With DFT (PBEsol), we obtain for LaYNi$_4$Si$_4$ (space group Cmmm) (remark: without LO-TO splitting) a maximum zone-center phonon frequency (no LO-TO splitting) of 363 1/cm.